Simulation summary

InSbO₄ (indium antimonate) (space group P2/c, no. 13), ion: O, by: vacancy, directions: 3 by a learned potential (on structures that it relaxed and DFT didn't) → ML-potential V_O diffusion barrier E_mig for transport in all three directions 1.83 eV